DFT results

formula, space group, case, method, remark, result
a free-standing (111) film of 2 cation layers cut from polar orthorhombic (Pca21) HfO2, -, "polar axis c, with 4 × (O replaced by 2 F) on each face per 45 Å² cell", r2SCAN on r2SCAN+rVV10 geometries, not checked against measurements, "polymorph energy of the bulk from which the slab was cut, measured from the monoclinic (P21/c) bulk 61.7 meV per cation"
AlCl-covered Al/Cu-terminated η2-CuAl(001) surface (axes b < c < a), -, 1.23 nm² cell, r2SCAN+rVV10//rev-vdW-DF2, not checked against measurements, mean adsorption energy per adsorbate at 6.5 per nm² (negative values mean binding) -2.50 eV; mean adsorption energy per adsorbate at 8.1 per nm² (negative values mean binding) -2.40 eV
Ta diffusion along the Mo(110)/Ti-terminated TiN(111) coincidence interface, -, "matched at 14:13 surface cells, rotated by 0.8°, TiN strained by 0.2% and -2.7%", DFT-PBEsol, the same calculation in r2SCAN missed its lab check; an idealized interface, "vacancy-mediated migration barrier of substitutional Ta on Mo sites along [-111], as an Ta–vacancy pair 1.53 eV; vacancy-mediated migration barrier of substitutional Ta on Mo sites along [1-12], as an Ta–vacancy pair 1.53 eV"
InAlP2, P-4m2, I on P's site, hybrid DFT (HSE06), -, charge-state transition level (0/2+) referenced to the VBM 1.81 eV; charge-state transition level (0/2+) under the CBM 0.46 eV
"Zr(NEtMe)4 adsorbed on hydroxylated bixbyite Y2O3(111), with 3.1 bridging OH per nm²", -, "coverage 0.52 per nm², intact", r2SCAN+rVV10, not checked against measurements, adsorption energy (negative if bound) -2.27 eV
H_i close to the Si(111)–Si3N4 boundary, -, "0.9 Å into the amorphous Si3N4 from interface 1, bonded to 1 N at charge +1, bonded to 1 N at charge -1", DFT (r2SCAN), "one site in one model; the H stays a proton, with its electrons on the stack's own atoms; the same calculation in HSE06 missed its lab check", "Hubbard U of the defect level, U_eff, with q = 0 as the middle charge state -0.64 eV"
β-phase Si3N4 (0001) surface with areal densities of 6.0 NH2/nm² and 6.0 NH/nm², -, "band of the twist of NH2 bonded to Hf and Si (mixed with the wag of NH2 bonded to Hf and Si; 2 modes per cell) at the reacting site before the step N-H* + N-HfCl3* → (N)2HfCl2* + HCl (earlier: HfCl4 binds at N-H and loses Cl as HCl), 1.5 nm² cell", DFT-PBEsol, "not checked against measurements; rough, from few k-points", "absolute IR intensity A per cell (E ∥ surface, both directions summed) 230 km/mol"
lone Pd adatom on H/Si(111) with every first-layer Si atom bearing one H, -, -, transition-state theory on r2SCAN+rVV10, "this method missed its lab check on barriers; the adatom is metastable, as it's lower once it enters or rearranges the surface; it lies within the top layers, so is no ordinary adatom; the saddle lies beneath the surface; only a scale, as the barrier is under 3 kT", hop frequency per pathway in the easiest direction at 400 °C 1.3e+11 s⁻¹
CaF2(111) slab, -, "ligand transfer F* + SiHCl(CH3)2 → Cl* + SiHF(CH3)2, which hands Cl to a top Ca atom (originally bonded to 7 F), 1.52 nm² cell", HSE06-D3(BJ)//r2SCAN+rVV10, r2SCAN+rVV10 missed its lab check on barriers; a barrierless path may exist; a lower path may exist, "intrinsic activation energy (relative to the adsorbed reactant) 0.56 eV; E_TS − E_separated reactants 0.03 eV; reverse activation barrier relative to the adsorbed products 1.16 eV; overall barrier height with desorption, max(E_j − E_i) for state j after state i 0.56 eV"
Langmuir–Hinshelwood step cyclo[CCH2CHCHCCHCHCH](a) + O(a) → cyclo[CCHCHCHCCHCHCH](a) + OH(a) over Rh(100), -, -, rev-vdW-DF2, this method missed its lab check, activation barrier with respect to the separately adsorbed reactants 0.97 eV
bare (0001)-oriented cobalt surface, -, "ordered monolayer of the carboxylic acid C7H5F9O2 (R-COOH → RCOO* + ½ H2, R = 1H,1H,2H,2H-perfluorohexyl), 3.81 molecules per nm², 2 per cell", rev-vdW-DF2, this kind of calculation missed its lab check; such changes were mostly too negative, overlayer-induced change in work function ΔW 0.57 eV
clean Cu2O(111) surface, -, "C atom (in C3H7Cl2Si; bonded to 3 H and C) of reacted Si(nPr)Cl3 (split into C3H7Cl2Si (on Cu and O) and Cl (on Cu)), coverage 0.81 per nm²", r2SCAN+rVV10, "another termination may be more stable; the surface is metastable, as it has a lower form; includes a rearrangement of the slab; other products may be lower", shortest C-H bond distance 1.09 Å; longest C–H bond 1.10 Å; carbon–carbon bond length 1.52 Å; perpendicular height above the outermost heavy atom of the adsorbate-free substrate 1.6 Å
"bare W(100) following fluorine adsorption, 15.0 × 10¹⁴ cm⁻² F added", -, "removal of one surface atom as WF6(g), 0.80 nm² cell", RPBE//r2SCAN+rVV10, not checked against measurements; an upper bound; r2SCAN+rVV10's magnetism here may be an artefact, "ΔE_removal at the most favorable site found, with any ligands drawn from the surface 1.99 eV"
Zn_Al near the a-Al2O3/a-InGaZn4O7 interface, -, "5.1 Å into the amorphous Al2O3 from interface 2, at a site bonded to 5 O", hybrid DFT (HSE06), one site in one model; includes a wider rearrangement of the stack; involves a charge at which the stack's own anions bond to each other; not converged with the cell's size; this method missed its lab check, (+1/-1) charge transition level above the VBM of amorphous InGaZn4O7 1.63 eV; trap level (+1/-1) below E_C of a-InGaZn4O7 0.84 eV; (+1/-1) charge transition level above the VBM of amorphous Al2O3 1.44 eV; trap level (+1/-1) below E_C of a-Al2O3 3.99 eV
monoclinic scandium aluminum nitride (ScAl7N8), Cm, "Au interstitial (Au_i), an ordered alloy, in the growth that favours it most, with chemical potentials relative to the elements of 0 eV for Au", r2SCAN with HSE06 band edges, a lower state may be missing; not checked against measurements, charge-state +2 formation energy (E_F at the VB maximum) 3.15 eV; charge-state +1 formation energy (E_F at the VB maximum) 3.12 eV; charge-state 0 formation energy (E_F at the VB maximum) 7.12 eV; charge-state -1 formation energy (E_F at the VB maximum) 10.99 eV; charge-state -2 formation energy (E_F at the VB maximum) 16.17 eV; charge-state -3 formation energy (E_F at the VB maximum) 21.57 eV
monoclinic ZrO2, P21/c, "Ga on Zr's site next to Ge on Zr's site, charge 0, spin 1/2, about C1 symmetry, nucleus: Zr with 7 O at 2.02 to 2.37 Å, 2.37 Å from the atom with the most spin", PBEsol on HSE06 geometries, "a lower, rearranged state exists", spin-up minus spin-down electron count in the atom's Voronoi cell 0.003 electrons